{"formula": "InP", "case": "(110) film, about 8 Å thick, with Sb for the outermost P", "xc": "RPBE", "ionization potential [eV]": 4.11}
{"formula": "SnSi5", "sg": "#156", "case": "(11-20)-oriented surface, d_slab = 5.9 Å, hydrogen termination", "xc": "GGA-PBEsol", "ionization potential [eV]": 4.81}
{"formula": "BeTe", "sg": "F-43m", "case": "(110) surface, 6.0 Å film", "xc": "GGA-PBE", "ionization potential [eV]": 5.40}
{"formula": "TiHfO4", "sg": "#13", "case": "(001)-oriented surface, 7.6 Å thick film", "xc": "GGA-PBE", "ionization potential [eV]": 5.98}